Simulation summary

r2SCAN+rVV10 gives Mg4In2N (I4_1/amd) a mass per unit volume of 4.49 g cm⁻³, an energy above the convex hull of competing phases of 11 meV/atom, a crystal binding energy relative to isolated atoms of 2.90 eV/atom and a D(EF) of 0.13 per eV per atom.
a calculation of effective masses (r2SCAN on HSE06's structure, without spin-orbit coupling) gives In2Te2Se (Cc) an energy separation between the highest and second-highest valence bands at the VBM k-point of 0.00 eV.
DFT-r2SCAN gives KBaGa (P-3m1) a mass per unit volume of 2.72 g cm⁻³, an energy above the convex hull of competing phases of 19 meV/atom, a crystal binding energy relative to isolated atoms of 2.22 eV/atom and a D(EF) of 0.57 per eV per atom.
r2SCAN+D4 gives TiW5 (Cmmm) an incompressibility of 283 GPa.
G0W0 from r2SCAN gives InGeTe2 (R-3m) a G0W0 electron lifetime at 2 eV of 13.1 fs, a single-shot GW inelastic MFP of excited electrons at 2 eV of 14.1 nm, a single-shot GW inelastic MFP of excited electrons at 5 eV of 2.5 nm, a τh at 2 eV (G₀W₀) of 10.5 fs and a hole IMFP at 2 eV (G0W0) of 8.2 nm.
r2SCAN, for the best-conducting or the mean polarisation predicts that B20 FeGe (P213) has a lowest plasmon energy for the most conductive or the average polarisation of 19.40 eV.
DFT-HSE06 gives Li2BaMg(PO4)2 (P-3) a calculated bandgap energy of 7.90 eV.
DFT-r2SCAN gives Rb2TiSi3O9 (P6_3/m) a total magnetic moment per atom of 0.00 μ_B/atom.
r2SCAN, Reuss's bound at 300 K predicts that HfZr4N4 (I4/m) has a r2SCAN Reuss-averaged bulk modulus at 300 K of 215.8 GPa.
DFT-r2SCAN predicts that Hf2Fe3Si (P6_3/mmc) has a formation enthalpy of -0.49 eV/atom.
r2SCAN+DMFT at 600 K with no U on the anions, paramagnetic, at long wavelengths gives Ni2Ge3O8 (C2/m) a n(ω→0) from DMFT of 1.966.
DFT-r2SCAN gives Mg2InN (P63/mmc) an intrinsic resistivity at 300 K of 41.8 μΩ·cm.
DFT-r2SCAN predicts that YZrFe4 (F-43m) has an average volume per atom of 15.8 Å³ per atom.
DFT-r2SCAN gives HoY3N4 (Pm-3m) an incompressibility of 172 GPa.
Boltzmann equation in r2SCAN predicts that PtS (P4_2/mmc) has a coherence fraction κC/(κP + κC) at 300 K from r2SCAN BTE calculations of 0.09 %, an anisotropy factor κ_lat(max)/κ_lat(min) at T = 300 K from the BTE with the r2SCAN meta-GGA of 1.03, a lattice thermal conductivity along the least conductive direction at 300 K (BTE, r2SCAN) of 73.60 W/m-K, a r2SCAN average phonon linewidth-to-frequency ratio at 300 K of 0.2 % and a mean κ_lat at T = 300 K obtained by solving the phonon Boltzmann equation with r2SCAN force constants of 75.15 W/m-K.
DFT-r2SCAN predicts that the calcium-ferrite-type CaGa2O4(101) surface has a surface energy of 1.37 J m⁻².